First-principles data

* Y4P3Sb in Cmmm: rVV10+U average DOS within approximately ±0.2 eV of the Fermi level 0.124 states/eV per atom
* ScTi2N in Cmmm: HSE06 average DOS within approximately ±0.2 eV of the Fermi level 0.600 states/eV per atom, avg. Fermi velocity v_F 3.424 10⁵ m/s, shear modulus (VRH average) 76.85 GPa, Hill-averaged Young's modulus 192.9 GPa, isotropic Poisson ratio (VRH) 0.255, polycrystalline longitudinal elastic wave velocity v_l 7.399 km s⁻¹
* Cu3BiS4 (copper bismuth sulfide) in P-43m, cubic: SOGGA average DOS within approximately ±0.2 eV of the Fermi level 0.574 states/eV per atom, shear modulus (VRH average) 14.24 GPa, Hill-averaged Young's modulus 40.37 GPa, c11 99.57 GPa, c12 72.64 GPa, c44 14.78 GPa
* Ir2Ni intermetallic in Immm, orthorhombic: HSE06 average DOS within approximately ±0.2 eV of the Fermi level 0.751 states/eV per atom, avg. Fermi velocity v_F 5.506 10⁵ m/s
* BaPdInAl intermetallic in R3m, rhombohedral: HSE06 average DOS within approximately ±0.2 eV of the Fermi level 0.734 states/eV per atom, avg. Fermi velocity v_F 4.383 10⁵ m/s, shear modulus (VRH average) 20.58 GPa, Hill-averaged Young's modulus 53.97 GPa, c11 98.37 GPa, c12 35.23 GPa
* ScNbIn intermetallic in I4mm, tetragonal: PBEsol average DOS within approximately ±0.2 eV of the Fermi level 1.056 states/eV per atom, avg. Fermi velocity v_F 2.376 10⁵ m/s, ħω_p (directional average) 3.281 eV, intraband plasma energy for polarisation parallel to the basal plane 3.852 eV, c-axis Drude plasma frequency 1.620 eV, orientation-averaged ρλ product 13.64 10⁻¹⁶ Ω m²
* VW2 intermetallic in I4/mmm, tetragonal, +1.5% shear strain between [001] and [110]: rev-vdW-DF2 average DOS within approximately ±0.2 eV of the Fermi level 0.454 states/eV per atom, avg. Fermi velocity v_F 6.860 10⁵ m/s, E_strain 1.118 meV atom⁻¹, shear stress τ 1.537 GPa
* ordered Al0.5Ga0.5 in R-3m, rhombohedral, on the lattice of MgGa: HSE06 average DOS within approximately ±0.2 eV of the Fermi level 0.334 states/eV per atom, avg. Fermi velocity v_F 15.30 10⁵ m/s
* CuAu2AsSe4 in I-42m, tetragonal: HSE06 average DOS within approximately ±0.2 eV of the Fermi level 0.035 states/eV per atom
* TiNbIr6 intermetallic in P4/mmm, tetragonal: r2SCAN average DOS within approximately ±0.2 eV of the Fermi level 0.473 states/eV per atom
* Ru2CoAl4 intermetallic in R-3m, rhombohedral, +2% uniaxial strain along [11-20], other dimensions held: SOGGA average DOS within approximately ±0.2 eV of the Fermi level 0.524 states/eV per atom, E_strain 4.608 meV atom⁻¹, uniaxial stress (tension positive) 5.367 GPa
* PtPdAgAl in P4mm: PBEsol average DOS within approximately ±0.2 eV of the Fermi level 0.256 states/eV per atom, avg. Fermi velocity v_F 9.745 10⁵ m/s, shear modulus (VRH average) 62.74 GPa, Hill-averaged Young's modulus 167.9 GPa, c11 271.2 GPa, c12 110.2 GPa
* ZrCo3B in Pm-3m: HSE06 average DOS within approximately ±0.2 eV of the Fermi level 0.073 states/eV per atom, shear modulus (VRH average) 114.2 GPa, Hill-averaged Young's modulus 295.5 GPa, c11 461.8 GPa, c12 127.9 GPa, c44 88.17 GPa
* TiGaSi in Cmcm, +1.6% uniaxial strain along [010], other dimensions held: HSE06 average DOS within approximately ±0.2 eV of the Fermi level 0.363 states/eV per atom, E_strain 2.359 meV atom⁻¹, uniaxial stress (tension positive) 3.058 GPa
* NbW3MoC5 (niobium tungsten molybdenum carbide) in P3m1, trigonal: rSCAN average DOS within approximately ±0.2 eV of the Fermi level 0.255 states/eV per atom
* LaCuTe (lanthanum copper telluride) in P-6m2, hexagonal: r2SCAN+rVV10 average DOS within approximately ±0.2 eV of the Fermi level 0.200 states/eV per atom
* Ti3N (titanium nitride) in Cmmm, orthorhombic, on the lattice of Ti3O: PBEsol average DOS within approximately ±0.2 eV of the Fermi level 0.652 states/eV per atom, avg. Fermi velocity v_F 2.798 10⁵ m/s, ħω_p (directional average) 3.654 eV, orientation-averaged ρλ product 13.75 10⁻¹⁶ Ω m²
* L21 MnFe2Si, -1.6% biaxial strain in the (110) plane: PBEsol average DOS within approximately ±0.2 eV of the Fermi level 0.967 states/eV per atom, avg. Fermi velocity v_F 1.351 10⁵ m/s, degree of spin polarisation around E_F 97.91 %, largest atomic spin magnetic moment 2.357 μB, E_strain 8.637 meV atom⁻¹, direction-averaged in-plane stress σ_ip (positive for tension) -8.703 GPa
* Lu2ScInO (lutetium scandium indium oxide) in P4/mmm, tetragonal: optB88-vdW average DOS within approximately ±0.2 eV of the Fermi level 0.697 states/eV per atom
* LaYPt2 intermetallic in Amm2, orthorhombic, +0.8% biaxial strain in the (001) plane: HISS average DOS within approximately ±0.2 eV of the Fermi level 0.525 states/eV per atom, avg. Fermi velocity v_F 5.607 10⁵ m/s, E_strain 1.230 meV atom⁻¹, direction-averaged in-plane stress σ_ip (positive for tension) 1.030 GPa
* WTiS2Se2 in P3m1, trigonal: HSE06+D3(BJ) average DOS within approximately ±0.2 eV of the Fermi level 0.145 states/eV per atom
* Ti3C2N in P-3m1, trigonal, +2.4% uniaxial strain along [1-100]: HSE06 average DOS within approximately ±0.2 eV of the Fermi level 0.172 states/eV per atom, E_strain 8.867 meV atom⁻¹, uniaxial stress (tension positive) 12.06 GPa
* HfTaN (hafnium tantalum nitride) in P3m1, trigonal: MS2 average DOS within approximately ±0.2 eV of the Fermi level 0.220 states/eV per atom, avg. Fermi velocity v_F 4.837 10⁵ m/s
* NiPtGe (nickel platinum germanide) in F-43m, cubic, on the lattice of PdPtGe: WC average DOS within approximately ±0.2 eV of the Fermi level 0.654 states/eV per atom, avg. Fermi velocity v_F 4.638 10⁵ m/s, largest atomic spin magnetic moment 0.000 μB
* CaLaYZn intermetallic in I4/mmm, tetragonal: PBEsol+U average DOS within approximately ±0.2 eV of the Fermi level 1.215 states/eV per atom
* Ta2PtPd intermetallic in Cmmm, orthorhombic: LAK average DOS within approximately ±0.2 eV of the Fermi level 0.612 states/eV per atom, avg. Fermi velocity v_F 5.515 10⁵ m/s
* Si5C in P3m1, +1.6% biaxial strain in the (0001) plane: r2SCAN+rVV10 average DOS within approximately ±0.2 eV of the Fermi level 0.046 states/eV per atom, E_strain 5.647 meV atom⁻¹, direction-averaged in-plane stress σ_ip (positive for tension) 3.421 GPa
* γ-TiCu in P4/nmm, -1.2% biaxial strain in the (100) plane: GAM average DOS within approximately ±0.2 eV of the Fermi level 0.627 states/eV per atom, avg. Fermi velocity v_F 3.636 10⁵ m/s, E_strain 2.346 meV atom⁻¹, direction-averaged in-plane stress σ_ip (positive for tension) -1.871 GPa
* CaLaPrZn intermetallic in I4/mmm, tetragonal: BEEF-vdW average DOS within approximately ±0.2 eV of the Fermi level 4.715 states/eV per atom, degree of spin polarisation around E_F 80.15 %, largest atomic spin magnetic moment 2.276 μB
* SrHfPd2 intermetallic in P4/mmm, tetragonal: WC average DOS within approximately ±0.2 eV of the Fermi level 0.603 states/eV per atom, avg. Fermi velocity v_F 4.366 10⁵ m/s
* Mn3Si in Fm-3m: MN15-L average DOS within approximately ±0.2 eV of the Fermi level 0.859 states/eV per atom, avg. Fermi velocity v_F 3.184 10⁵ m/s, degree of spin polarisation around E_F -33.32 %, largest atomic spin magnetic moment 3.023 μB; vs experiment: ordered moment 0.19 μB (DO3, for Mn, A,C site)
* Ag4CuGaAs in P4/mmm, on the lattice of Pd4CuGaAs: HSE06 average DOS within approximately ±0.2 eV of the Fermi level 0.255 states/eV per atom